Simulation summary

- triclinic YNb2O5N (space group P1, No. 1): HSE06 calculated electronic band gap 3.8 eV
- Ca4Al6O13 (space group I-43m), (211) surface: r²SCAN+rVV10 (remark: may be polar) surface energy γ 1.9 J m⁻²
- PdCd (space group P4/mmm), (100) surface: r²SCAN surface energy γ 1.3 J m⁻²
- YPd5P (space group P4/mmm): r²SCAN formation energy from the elements -0.8 eV atom⁻¹